Computed values

| Formula | Space group | System | Theory | Remark | Result |
|---|---|---|---|---|---|
| barium zincate (BaZnO2) | P3_121 | - | HISS | - | elastic constant C44 46.08 GPa; Poisson's ratio (Hill average) 0.321; longitudinal speed of sound in a polycrystal 5.091 km/s; transverse speed of sound in a polycrystal 2.615 km/s; elastic Debye temperature 341.7 K |
| MgZr3Rh4 | R-3m | neutral point defect Mg(Rh) (14-fold site), 32-atom cell | rMS-RPBEl | - | density of states within about 0.4 eV of the Fermi level 0.709 states/eV per atom |
| cesium hexachlororuthenate(IV) (Cs2RuCl6) | Fm-3m | (110) surface plane, 3.6 Å film | AM05 | - | largest spin moment on one atom 1.360 μB |
| Co8Pt3 | C2/m | (100) surface plane, 7.8 Å film | r²SCAN | - | net magnetic moment 1.58 μB per atom |
| Rb2NaCrCl6 | Fm-3m | point defect Zn(Cr), 1 in 4 | PBEsol | - | lattice constant a 10.09 Å; mean distance from the doped site to its 6 nearest neighbours 2.438 Å; change in volume per atom 1.095 % |
| SrTiSi2O7 | Cmcm | point defect Mo(Ti), 1 in 4 | DSH | doubtful | computed widest gap near the Fermi level 4.886 eV |
| Pb2HgO2Cl2 | C2/m | - | MACE-MPA-0 (machine-learned potential) | - | formation energy -1.12 eV per atom |
| Ni8Sn2Sb | Immm | (001) surface plane, 5.5 Å film | N12 | - | density of states within about 0.2 eV of the Fermi level 0.772 states/eV per atom |